Calculated properties

Task: estimate the DFT (PBEsol) result for La2Al2S (R-3m).
Answer: product of resistivity and electron mean free path in the ab plane 31.89 10⁻¹⁶ Ω m², product of resistivity and electron mean free path along the c direction 33.77 10⁻¹⁶ Ω m², Poisson's ratio ν_H in the Hill approximation 0.227, longitudinal acoustic velocity (polycrystalline average) 5.280 km s⁻¹, S-wave velocity of the polycrystalline material 3.137 km s⁻¹ and Debye temperature from elastic wave velocities 355.4 K

Q: What does DFT (PBEsol) give for CaZrGa (P4/nmm)?
A: The product of resistivity and electron mean free path in the ab plane is 13.17 10⁻¹⁶ Ω m², the product of resistivity and electron mean free path along the c direction is 76.52 10⁻¹⁶ Ω m², the Poisson's ratio ν_H in the Hill approximation is 0.298, the longitudinal acoustic velocity (polycrystalline average) is 4.292 km s⁻¹, the S-wave velocity of the polycrystalline material is 2.302 km s⁻¹ and the Debye temperature from elastic wave velocities is 262.7 K.

Q: What does DFT (r2SCAN) give for PtRh (P-6m2)?
A: The product of resistivity and electron mean free path in the ab plane is 4.190 10⁻¹⁶ Ω m² and the product of resistivity and electron mean free path along the c direction is 3.697 10⁻¹⁶ Ω m².

Q: What does DFT (PBEsol) give for Ca2AgGa (P4/mmm)?
A: The product of resistivity and electron mean free path in the ab plane is 10.27 10⁻¹⁶ Ω m², the product of resistivity and electron mean free path along the c direction is 11.59 10⁻¹⁶ Ω m², the Poisson's ratio ν_H in the Hill approximation is 0.277, the longitudinal acoustic velocity (polycrystalline average) is 4.035 km s⁻¹, the S-wave velocity of the polycrystalline material is 2.242 km s⁻¹ and the Debye temperature from elastic wave velocities is 258.4 K.

Task: estimate the SG4 result for BaCuIn (P-6m2).
Answer: product of resistivity and electron mean free path in the ab plane 15.81 10⁻¹⁶ Ω m² and product of resistivity and electron mean free path along the c direction 12.93 10⁻¹⁶ Ω m²

Q: What does r2SCAN+D3(BJ) give for HfIn2 (P4/mmm)?
A: The product of resistivity and electron mean free path in the ab plane is 10.21 10⁻¹⁶ Ω m² and the product of resistivity and electron mean free path along the c direction is 14.87 10⁻¹⁶ Ω m².

Q: What does DFT (r2SCAN) give for Ba2ZnCd (P4/mmm) (on the lattice of Ba2ZnIn)?
A: The product of resistivity and electron mean free path in the ab plane is 15.97 10⁻¹⁶ Ω m² and the product of resistivity and electron mean free path along the c direction is 15.27 10⁻¹⁶ Ω m².

Q: What does DFT (r2SCAN) give for WPtNi (I4mm)?
A: The product of resistivity and electron mean free path in the ab plane is 6.468 10⁻¹⁶ Ω m² and the product of resistivity and electron mean free path along the c direction is 9.753 10⁻¹⁶ Ω m².

Task: estimate the DFT (r2SCAN) result for HfAu2Ga (P4/mmm).
Answer: product of resistivity and electron mean free path in the ab plane 7.841 10⁻¹⁶ Ω m² and product of resistivity and electron mean free path along the c direction 15.11 10⁻¹⁶ Ω m²

Task: estimate the DFT (PBEsol) result for CoB (P6_3/mmc).
Answer: product of resistivity and electron mean free path in the ab plane 18.27 10⁻¹⁶ Ω m² and product of resistivity and electron mean free path along the c direction 10.15 10⁻¹⁶ Ω m²

Task: estimate the DFT (r2SCAN) result for MoNi2Ru (P4/mmm).
Answer: product of resistivity and electron mean free path in the ab plane 4.712 10⁻¹⁶ Ω m² and product of resistivity and electron mean free path along the c direction 6.138 10⁻¹⁶ Ω m²

Task: estimate the DFT (PBEsol) result for ScTaO2 (R3m).
Answer: product of resistivity and electron mean free path in the ab plane 16.98 10⁻¹⁶ Ω m² and product of resistivity and electron mean free path along the c direction 60.06 10⁻¹⁶ Ω m²

Task: estimate the DFT (PBEsol) result for SrAu2GaSn (I-4m2).
Answer: product of resistivity and electron mean free path in the ab plane 10.53 10⁻¹⁶ Ω m², product of resistivity and electron mean free path along the c direction 20.67 10⁻¹⁶ Ω m², Poisson's ratio ν_H in the Hill approximation 0.373, longitudinal acoustic velocity (polycrystalline average) 3.212 km s⁻¹, S-wave velocity of the polycrystalline material 1.447 km s⁻¹ and Debye temperature from elastic wave velocities 170.9 K

Q: What does DFT (PBEsol) give for IrRh (P4/mmm)?
A: The product of resistivity and electron mean free path in the ab plane is 3.576 10⁻¹⁶ Ω m² and the product of resistivity and electron mean free path along the c direction is 3.798 10⁻¹⁶ Ω m².

Task: estimate the DFT (r2SCAN) result for LaPtNiSi (R3m) (at the lattice parameters of LaPtNiAl).
Answer: product of resistivity and electron mean free path in the ab plane 10.39 10⁻¹⁶ Ω m² and product of resistivity and electron mean free path along the c direction 29.76 10⁻¹⁶ Ω m²

Task: estimate the optB88-vdW result for Hf2O (P-3m1).
Answer: product of resistivity and electron mean free path in the ab plane 24.10 10⁻¹⁶ Ω m² and product of resistivity and electron mean free path along the c direction 13.32 10⁻¹⁶ Ω m²